Computed values

w-ZnO(0001) capacitor (Rh(111) electrodes, shorted, V = 0), 8 cation planes in the film, lattice mismatch taken up by straining the fcc rhodium, sharp-interface monodomain model by r2SCAN+rVV10 (remark: not checked against measurements; carriers spilled into the film in r2SCAN+rVV10, so barriers and fields reflect a pinned band edge, not the interface) => zero-field surface-normal polarization of the local structure at mid-thickness (layered hexagonal P6₃/mmc phase taken as P = 0) 86.8 μC/cm2, D at the film center 88.5 μC/cm2
w-Al₀.₆₇Sc₀.₃₃N(0001) capacitor (Al(111) electrodes, shorted, V = 0), 8 cation planes thick, ordered alloy with zigzag chains of the rarer cation, fcc Al strained to fit the film, abrupt single-domain model, with 1 N removed and 1 O added for each outermost cation at its top interface, polarized away from the top interface by r2SCAN+rVV10 (remark: not checked against measurements) => zero-field surface-normal polarization of the local structure at mid-thickness (layered hexagonal P6₃/mmc phase taken as P = 0) 109.4 μC/cm2, D at the film center 110.9 μC/cm2, through-thickness strain in the middle of the film relative to bulk strained to the same in-plane lattice 0.3 %, average out-of-plane polar cation–anion displacement in the bulk 0.50 angstrom
ferroelectric Pca2_1 Hf₀.₅Zr₀.₅O₂(001) film sandwiched between Mo(110) electrodes under short-circuit conditions, 8 cation planes thick, ordered alloy, bcc Mo strained to fit the film, abrupt single-domain model, polarization counted from cubic fluorite, with 1/2 O removed and 1/2 F added for each outermost cation at its top interface, polarized toward the top interface by r2SCAN+rVV10 (remark: not checked against measurements) => zero-field surface-normal polarization of the local structure at mid-thickness (cubic fluorite taken as P = 0) 55.0 μC/cm2, D at the film center 54.6 μC/cm2, through-thickness strain in the middle of the film relative to bulk strained to the same in-plane lattice -0.1 %, average out-of-plane polar cation–anion displacement in the bulk 0.29 angstrom
w-Al₀.₆₇Sc₀.₃₃N(0001) capacitor (Ta(110) electrodes, shorted, V = 0), 8 cation planes thick, ordered alloy with zigzag chains of the rarer cation, bcc Ta strained to fit the film, single domain by r2SCAN+rVV10 (remark: not checked against measurements; the electrode is strained by up to 5.2%; an interface reacted) => zero-field surface-normal polarization of the local structure at mid-thickness (layered hexagonal P6₃/mmc phase taken as P = 0) 107.4 μC/cm2, D at the film center 107.7 μC/cm2, through-thickness strain in the middle of the film relative to bulk strained to the same in-plane lattice 0.2 %